- Sr3LaSbTe3 [P4/mmm, tetragonal], neutral tellurium vacancy, Te-rich growth conditions: r²SCAN+rVV10 formation enthalpy 3.89 eV
- CaRuAl2 [Cmcm]: r²SCANh computed band gap 0.00 eV
- Be9Zn3As4Te6 [C222, orthorhombic], gap: HSE06, wavelength: 589, thickness: 500: r2SCAN computed Kane energy at the minimum direct band gap 0.03 eV
- Ti5C4O2 [C2/m, monoclinic], (001) face: BEEF-vdW, on RPBE's structures H adsorption energy (BEEF-vdW) -0.33 eV
- LiMg2Pd [Fm-3m, cubic]: r2SCAN magnetization M 0.00 μB per atom
- Pd3Pt3BeSb2 [P-62m]: LDA volume per atom 15.2 A^3/atom
- MgCdSn2P4 [I-4, tetragonal]: DD-r²SCANH with spin-orbit coupling difference between the lowest direct and fundamental band gaps (E_dir − Eg) in DD-r2SCANH 0.00 eV
- PdPtCu [P3m1, trigonal]: r2SCAN volume per atom 14.0 A^3/atom
- LiY2CuSe4 [R3m, rhombohedral], (0001) face: r2SCAN surface energy σ 0.35 J/m2
- CaLaAl3O7 [P2_1, monoclinic]: DD-r²SCANH with spin-orbit coupling difference between the lowest direct and fundamental band gaps (E_dir − Eg) in DD-r2SCANH 0.17 eV
- RbScCr2O8 [Pnma]: r2SCAN mass per unit volume 3.25 g/cm³, formation energy ΔEcp relative to the most competing phases 6 meV atom⁻¹, cohesive energy 5.24 eV per atom
- Mg2CdZn2S5 [I-4m2], (100) surface: r2SCAN surface energy σ 0.57 J/m2
- Y2ScTiGe2 [P4_2/mmc, tetragonal]: r2SCAN magnetization M 0.51 μB per atom
- Sc2NiAl8 [P4/mmm]: r2SCAN rms Fermi velocity 7.21 10⁵ m/s, Drude plasma frequency for E ∥ a 5.52 eV, plasma frequency for light polarized along b 5.52 eV, Drude plasma frequency for E ∥ c 3.03 eV
- Ti5Ta3N8 [Im-3m, cubic]: r2SCAN formation enthalpy -1.61 eV per atom
- TiCoGe [P-62m, hexagonal]: r2SCAN shear modulus G 85 GPa, modulus of elasticity 219 GPa
- BaBiO3 [P-1, triclinic]: r2SCAN shear modulus G 39 GPa, modulus of elasticity 102 GPa
- VSbO5 [P2_12_12_1, orthorhombic]: r²SCAN+U+rVV10 mass per unit volume 3.99 g/cm³, formation energy ΔEcp relative to the most competing phases 12 meV atom⁻¹
- LaRuSi3 [I4mm]: LDA mass per unit volume 6.19 g/cm³, formation energy ΔEcp relative to the most competing phases -15 meV atom⁻¹, density of states at the Fermi level 0.37 per eV per atom
- SbP8 [C2/m]: r²SCAN+rVV10 incompressibility 33 GPa
- KErSi2O6 [C2/c, monoclinic], hydrogen interstitial: the study of a defect (r²SCAN, against HSE06's band edges) E_form (mid-gap Fermi level, growth conditions favoring the defect) 1.29 eV
- Ni2Ga2Al [P-3m1, trigonal]: PBEsol magnetization M 0.00 μB per atom
- Cd2NbSbO7 [Imma, orthorhombic]: HSE06 computed band gap 3.37 eV
- Be2SnGeP4 [P2221]: r²SCAN+rVV10 formation enthalpy -0.31 eV per atom